First-principles data

Within DFT (r2SCAN), Y2RhAs2 (P63/mmc) is found to have a calculated band gap of 0.00 eV.
Within DFT (r2SCAN), La2Au7Al12 (P-3) is found to have a wavelength (dip in reflectance) of 390 nm and a reflectance (dip in reflectance) of 54 %.
rubidium indium titanium bromide (RbIn2TiBr6) (No. 2) was studied in r²SCAN+U+rVV10 shifted to the HSE06 gap, where its refractive index at long wavelengths equals 2.00, its electronic permittivity equals 3.99, its refractive index at 589 nm equals 2.10, its birefringence at long wavelengths equals 0.061, its birefringence at 589 nm equals 0.084 and its onset of direct absorption at 1 per μm equals 2.49 eV.
intermetallic Sc6IrPt5 (No. 65) was studied in DFT (r2SCAN), where its volume equals 17.5 Å³ per atom.
La6Ge2Se3S (C2/m) was studied in r²SCAN+rVV10, where its mean interband ε2 from 800 to 2500 nm equals 5.2.
C8H15Cl3HgN2 (No. 9) was studied in r²SCAN+rVV10, where its electrons per atom (filled shells, N 2p) equals 3.0, its band centre from the valence band top (filled shells, N 2p) equals -5.70 eV, its electrons per atom (filled shells, H 1s) equals 0.7, its band centre from the valence band top (filled shells, H 1s) equals -4.82 eV, its electrons per atom (filled shells, Hg 5d) equals 10 and its band centre from the valence band top (filled shells, Hg 5d) equals -5.04 eV.
Ba2ScO3F (No. 129) was studied in DFT (r2SCAN), where its hole mass (in the ab plane) equals 1.5 m_e.
C6H4CuN5 (P-1) was studied in r²SCAN+rVV10, where its mean Bader basin volume (Cu) equals 14.4 Å³, its mean Bader basin volume (C) equals 9.5 Å³, its mean Bader basin volume (N) equals 12.2 Å³ and its mean Bader basin volume (H) equals 6.5 Å³.